Computed values

compound  space group  functional  electronic density of states near the Fermi level (within about 0.4 eV) [states/eV per atom]
InNiLu  No. 189  r²SCAN  0.624